DFT results

According to DFT-HSE06, a sheet of Ge2SeTe has a VBM depth below vacuum of 4.44 eV.
At the DFT-PBEsol level, a sheet of Sb4SSeTe4 (-2% uniaxial strain along a shortest lattice vector) (remark: doubtful) shows a VBM depth below vacuum of 4.83 eV.
At the SCAN level, a nanosheet of GeS3Sn (biaxial in-plane strain ε = +1%) shows a VBM depth below vacuum of 6.05 eV.
According to DFT-HSE06, a sheet of PbFBr (on the lattice of PbFI) has a VBM depth below vacuum of 7.88 eV.
At the DFT (LDA) level, a nanosheet of PbSe2Sn (remark: doubtful) shows a VBM depth below vacuum of 5.72 eV.
At the MS2 level, a nanosheet of Ga4S2SeTe (+1.5% uniaxial strain along the shortest lattice vector) (remark: doubtful) shows a VBM depth below vacuum of 5.84 eV.
At the rev-vdW-DF2 level, a nanosheet of Pb2SeTe shows a VBM depth below vacuum of 4.60 eV.
According to DFT-r2SCAN, a nanosheet of InSiTe3 has a VBM depth below vacuum of 5.51 eV.
At the DFT-HSE06 level, a nanosheet of CdO6Pb5 (remark: doubtful) shows a VBM depth below vacuum of 5.09 eV.
According to DFT-PBEsol, a sheet of Sb2Te3 has a VBM depth below vacuum of 4.84 eV.
According to LAK, a nanosheet of B3GaN2P2 (ΔL/L_0 = +2% along the in-plane direction orthogonal to a shortest lattice vector, other dimensions clamped) (remark: doubtful) has a VBM depth below vacuum of 5.37 eV.
According to DFT-r2SCAN, a sheet of B2NP has a VBM depth below vacuum of 5.72 eV.
According to DFT-PBEsol, a nanosheet of Bi2Te3 (bismuth telluride) has a VBM depth below vacuum of 5.25 eV.
At the DFT (LDA) level, a nanosheet of Bi2BrClO2 (biaxial in-plane strain ε = +2%) shows a VBM depth below vacuum of 7.43 eV.
At the DFT-r2SCAN level, a nanosheet of NpO5S shows a VBM depth below vacuum of 7.41 eV.
According to DFT-r2SCAN, a nanosheet of BiSbSeTe2 (remark: doubtful) has a VBM depth below vacuum of 5.78 eV.
According to BLYP+U, a nanosheet of PuI3 (plutonium triiodide) has a VBM depth below vacuum of 5.56 eV.
At the DFT-r2SCAN level, a nanosheet of Pb2SSe (biaxial in-plane strain ε = +1.6%) (remark: doubtful) shows a VBM depth below vacuum of 4.71 eV.
At the DFT-r2SCAN level, a nanosheet of AlSe (aluminum monoselenide) (biaxial in-plane strain ε = +1%) shows a VBM depth below vacuum of 5.99 eV.
According to DFT-PBEsol, a nanosheet of Bi2Ge2S5 has a VBM depth below vacuum of 5.75 eV.
According to DFT-PBEsol, a sheet of Hf4ZrSe10 has a VBM depth below vacuum of 5.47 eV.
According to DFT-PBEsol, a nanosheet of BiInSnTe4 (+3% uniaxial strain along the shortest lattice vector) (remark: doubtful) has a VBM depth below vacuum of 5.07 eV.
At the DFT-r2SCAN level, a nanosheet of BiGeS4Sb (remark: doubtful) shows a VBM depth below vacuum of 6.21 eV.
According to rSCAN, a nanosheet of SeTeW (remark: doubtful) has a VBM depth below vacuum of 4.81 eV.
According to DFT-HSE06, a nanosheet of ThNI (thorium nitride iodide) has a VBM depth below vacuum of 6.49 eV.
According to DFT (LDA), a sheet of CdI2 has a VBM depth below vacuum of 6.35 eV.
According to rev-vdW-DF2+U+SOC, a sheet of AmOCl has a VBM depth below vacuum of 6.16 eV.
According to SCAN, a nanosheet of MoSSe (remark: doubtful) has a VBM depth below vacuum of 6.27 eV.
At the DFT (LDA) level, a nanosheet of InS (indium monosulfide) shows a VBM depth below vacuum of 6.59 eV.
According to DFT-r2SCAN, a nanosheet of SnS2 (tin disulfide) (biaxial in-plane strain ε = +2%) has a VBM depth below vacuum of 7.26 eV.
At the HISS level, a nanosheet of MoS3SeW (uniaxial strain ε_yy = -1%, y in-plane and ⊥ shortest lattice vector) (remark: doubtful) shows a VBM depth below vacuum of 6.46 eV.
At the DFT-r2SCAN level, a nanosheet of Ge3S4Se2 (using the Sn3S4Se2 cell parameters) shows a VBM depth below vacuum of 6.64 eV.